Simulation summary

[r2SCAN meta-GGA] monoclinic Ca4Ni2RuC5 (C2/m): resistivity times mean free path along worst axis = 381 ×10⁻¹⁶ Ω m², spin polarisation of current = -11 %
[r²SCAN+rVV10] monoclinic ZnSbO2Br (P21/m): calculated least direct gap = 3.48 eV, calculated band gap with spin-orbit coupling = 2.83 eV
[r2SCAN meta-GGA] monoclinic MoRhPt4 (C2/m): permittivity at 633 nm (ε1) = -12, permittivity at 633 nm (ε2) = 40
[r2SCAN meta-GGA] trigonal Y2Ni12P7 (P-3): reflectance (450 nm) = 43 %, reflectance (550 nm) = 46 %, reflectance (633 nm) = 51 %, reflectance (650 nm) = 52 %
[r2SCAN meta-GGA] Ca4NiGa3 (Pmm2): states at the Fermi level = 0.57 per eV per atom
[r²SCAN+rVV10] monoclinic K2Sc2ZrS6 (C2/m): field gradient Vzz (K) = -2.27 ×10²¹ V/m², field gradient's asymmetry (K) = 0.02, quadrupole coupling size (K) = 3.32 MHz, highest NQR line (K) = 1.66 MHz, field gradient Vzz (Sc) = 0.139 ×10²¹ V/m², field gradient's asymmetry (Sc) = 0.60
[r²SCAN+rVV10] monoclinic C5H8O3 (C2/c): distance to the next valence band = 0.00 eV
[r2SCAN meta-GGA] orthorhombic Ag2Au6Ga (Immm): volume = 19.7 Å³/atom
[r2SCAN meta-GGA] hexagonal PrNi5 (P6/mmm): mean Bader charge (Pr) = 1.52 e, mean Bader charge (Ni) = -0.30 e
[r2SCAN meta-GGA] SrGaN (P4/nmm): bulk modulus = 64 GPa
[r2SCAN meta-GGA] Y(SeO3)Cl (Pnma): electrons per atom (filled shells, Y 4d) = 1.2, band centre from the valence band top (filled shells, Y 4d) = -2.62 eV, electrons per atom (filled shells, Se 4p) = 2.1, band centre from the valence band top (filled shells, Se 4p) = -4.54 eV, electrons per atom (filled shells, Cl 3p) = 5.5, band centre from the valence band top (filled shells, Cl 3p) = -1.15 eV
[r2SCAN meta-GGA] Pt4Ga3Al (R3): field gradient Vzz (Ga) = -3.95 ×10²¹ V/m², field gradient's asymmetry (Ga) = 0.22, quadrupole coupling size (Ga) = 16.3 MHz, highest NQR line (Ga) = 8.23 MHz, field gradient Vzz (Al) = -1.56 ×10²¹ V/m², field gradient's asymmetry (Al) = 0.00